HSE06 gives ZrSe in Cmcm (remark: doubtful: it includes the strain energy of another functional's geometry) a relative energy E$_{rel}$ (reference: P$\bar{6}$m2 structure) of 111.1 meV atom⁻¹.

RPA@r2SCAN predicts that HfS (hafnium monosulfide) in F$\bar{4}$3m has a relative energy E$_{rel}$ (reference: P$\bar{6}$m2 structure) of 904.1 meV atom⁻¹.

rev-vdW-DF2 predicts that TiNbAlC in P6$_{3}$mc (remark: doubtful: it includes the strain energy of another functional's geometry) has a relative energy E$_{rel}$ (reference: P$\bar{6}$m2 structure) of 1.97 meV atom⁻¹.

optB88-vdW gives RuB (ruthenium monoboride) in I4$_{1}$md (remark: doubtful: it includes the strain energy of another functional's geometry) a relative energy E$_{rel}$ (reference: P$\bar{6}$m2 structure) of 70.82 meV atom⁻¹.